DFT results

Y$_2$O$_3$ (amorphous), one He atom
functional: transition-state theory on rev-vdW-DF2 on r2SCAN+rVV10 geometries
remark: not checked against measurements; a learned potential made the glass; uncertain by an order of magnitude or more; a real film may be far more permeable; in some cells counted from a lower form of the glass
log₁₀[P/(mol m⁻¹ s⁻¹ Pa⁻¹)] for the dilute gas at 25 °C, 5-cell median: -39.4
log₁₀[P/(mol m⁻¹ s⁻¹ Pa⁻¹)] for the dilute gas at 200 °C, 5-cell median: -29.9
log₁₀[P/(mol m⁻¹ s⁻¹ Pa⁻¹)] for the dilute gas at 400 °C, 5-cell median: -25.0